Calculated properties

compound	case	method	remark	net Cu growth per cycle (100 °C) [atoms/nm²]
thermal ALD of Cu on Cu(111) from Cu(P(CH3)3)(acac), then N2H4	doses: 10 Pa for 2 s then 100 Pa for 10 s, with 5 s purges, acac: acetylacetonate	a mean-field microkinetic model on rev-vdW-DF2 (worse than guessing on published processes)	this model missed its lab check; the model has no sink for the precursor's carbon, so any that stays limits growth; unlimited, CVD-like growth from an endless supply of gas	28000